First-principles data

With DFT-r2SCAN, we obtain for β-MoGe2 (I4/mmm) a density of 8.88 g/cm³, an energy above competing phases of 47 meV/atom, a cohesive energy of 4.56 eV/atom and a states at Fermi level of 0.12 per eV per atom. In the lab, it shows a density of 8.91 g/cm³ (β, MoSi2 type, X-ray).
With vdW-DF-cx, we obtain for RhZn6 intermetallic (No. 65) a density of 8.01 g/cm³, an energy above competing phases of 52 meV/atom and a states at Fermi level of 0.35 per eV per atom.
Calculations on Gd3Pt (Pnma) with DFT-r2SCAN yield a density of 9.57 g/cm³, an energy above competing phases of 19 meV/atom, a cohesive energy of 5.13 eV/atom and a states at Fermi level of 0.92 per eV per atom.
Calculations on 1T-Se2V with r2SCAN+rVV10 yield a density of 5.63 g/cm³, an energy above competing phases of 11 meV/atom, a cohesive energy of 4.29 eV/atom and a states at Fermi level of 0.45 per eV per atom.
With DFT-r2SCAN, we obtain for Ca3Ga4 intermetallic (No. 71) a density of 3.83 g/cm³, an energy above competing phases of 12 meV/atom, a cohesive energy of 3.07 eV/atom and a states at Fermi level of 0.53 per eV per atom.
Calculations on TaNb2Mo2 intermetallic (No. 63) with DFT-r2SCAN yield a density of 10.97 g/cm³, an energy above competing phases of 9 meV/atom, a cohesive energy of 6.55 eV/atom and a states at Fermi level of 0.75 per eV per atom.
With r2SCAN+rVV10, we obtain for stannite-type Cu2HgSnTe4 a density of 6.67 g/cm³, an energy above competing phases of 2 meV/atom, a cohesive energy of 2.95 eV/atom and a states at Fermi level of 0.03 per eV per atom. Experimentally, it has a density of 6.81 g/cm³ (tetragonal, calculated from lattice parameters, X-ray diffraction).
Calculations on the lanthanum bismuth telluride La4Bi2Te (No. 139) with r2SCAN+rVV10 yield a density of 7.56 g/cm³, an energy above competing phases of 17 meV/atom, a cohesive energy of 4.80 eV/atom and a states at Fermi level of 0.64 per eV per atom.
Calculations on MoRh2 intermetallic (No. 62) with DFT-r2SCAN yield a density of 11.76 g/cm³, an energy above competing phases of -18 meV/atom, a cohesive energy of 5.76 eV/atom and a states at Fermi level of 0.62 per eV per atom.
Calculations on Heusler Cu2InSc with DFT-r2SCAN yield a density of 7.40 g/cm³, an energy above competing phases of 9 meV/atom, a cohesive energy of 3.91 eV/atom and a states at Fermi level of 0.36 per eV per atom.
With r2SCAN+rVV10, we obtain for Sn3SbTe2 (Immm) a density of 6.70 g/cm³, an energy above competing phases of 23 meV/atom, a cohesive energy of 3.20 eV/atom and a states at Fermi level of 0.42 per eV per atom.
Calculations on AsCuS2 (No. 62) with DFT-r2SCAN yield a density of 4.31 g/cm³, an energy above competing phases of 56 meV/atom and a cohesive energy of 3.39 eV/atom.